Computed values

formula & case & functional & remark & principal component of A(¹⁴N) with the smallest absolute value [MHz] & principal component of A(¹⁴N) with the second-largest magnitude [MHz] & ¹⁴N hyperfine A-tensor eigenvalue with the largest absolute value [MHz] & core polarisation term of the ¹⁴N isotropic HFCC [MHz] \\
\hline
AlN & O$_\text{N}$-Y$_\text{Al}$, charge 0, spin 1/2, about C1 symmetry, nucleus: N with 4 Al at 1.87 to 1.90 Å, 1.9 Å from the atom with the most spin & HSE06 & this charge is never the stable one & 33.5 & 33.7 & 40.1 & -1.43 \\